Formula & System & Functional & new Sn-N bond length in the product [Å] \\
\hline
β-Si$_{3}$N$_{4}$(0001) surface with 6.0 NH$_{2}$/nm² and 6.0 NH/nm² & reaction N-H* + SnMe(NMe2)3 → N-SnMe(NMe2)2* + HNMe2 (first ligand exchange), cell area 1.50 nm² & r2SCAN+rVV10 & 2.01 \\